DFT results

r²SCAN+rVV10 run on clean m-ZrO2(-111), top Zr atom (originally bonded to 6 O) carrying 3 CH3COO (the surface has 3 H on its O atoms), surface unit cell of 1.33 nm² (remark: a state may be metastable) finished: outward displacement Δz of the zirconium atom = 0.06 angstrom